Simulation summary

## amorphous InGaZnO4 of low density (4.75 g/cm³), O atom (bonded to 1 In and 2 Ga; 2.14 Å from the defect) at interstitial H (charge +1; as a hydroxyl; nearest metals Zn at 2.4 Å, In at 2.5 Å, Zn at 2.6 Å, Ga at 3.3 Å and Ga at 3.7 Å)
r²SCAN results
remark: such values missed their lab check; a learned potential made the glass
¹⁷O NMR quadrupolar coupling parameter C_Q: 3.95 MHz
EFG tensor asymmetry: 0.83